Computed values

Compound & Space group & System & Method & Remark & Result \\
\hline
tetragonal WPt2Cu & P4/mmm & - & DFT-PBEsol & - & computed bandgap 0.00 eV \\
Ga2Al6As5Sb3 & Cm & neutral Sb vacancy (site 2 of 3), 48-atom cell & HSE12 & doubtful: the moment doesn't fit the electron count, so bands are partly filled on this k-mesh & computed HOMO-LUMO gap 0.000 eV; total spin magnetic moment of the cell 0.500 μB; maximum spin magnetic moment on a single atom 0.116 μB \\
Sr2GdNbO6 & P21/c & Y substituting for Sr, 12.5% Y & DFT-PBEsol & - & a-axis length 5.752 Å; lattice parameter b 5.904 Å; c-axis length 9.996 Å; average nearest-neighbor distance at the 8-coordinate dopant site 2.506 Å; relative change in mean atomic volume -1.007 % \\
cubic Mg7Au & Fm-3m & - & r2SCAN+D3(BJ)-ATM & doubtful & near-Fermi-level density of states (DOS, window half-width ≈ 0.4 eV) 0.449 states/eV per atom \\
tetragonal Sr2Ir3PtGa4 & P-4m2 & - & DFT-r2SCAN & - & near-Fermi-level density of states (DOS, window half-width ≈ 0.4 eV) 0.352 states/eV per atom \\
tetragonal SrLa4Te5 & I4/mmm & - & DFT-PBEsol & - & V/N 33.1 A^3/atom \\
Pb3Sn2SeTe4 & I4/mmm & - & DFT-PBEsol & - & C44 13.74 GPa; Poisson's ratio from the Hill-averaged bulk and shear moduli 0.259; v_L (polycrystal) 3.273 km/s; polycrystalline shear wave velocity 1.868 km/s; elastic-constant Debye temperature T_D 195.8 K \\
monoclinic Pd2SnTe3Se3 & Cm & - & DFT-r2SCAN & - & near-Fermi-level density of states (DOS, window half-width ≈ 0.4 eV) 0.437 states/eV per atom \\